Simulation summary

r2SCAN+D3(BJ) run on Mg2Al2Se3Te2 (No. 164), neutral Xe interstitial (Xe_i), 63-atom cell, chemical potentials of the pure elements finished: defect formation energy = 3.53 eV
DFT (PBEsol) run on NiGaF6 (R-3), (10-10) surface, 7.1 Å film finished: surface energy = 0.56 J/m²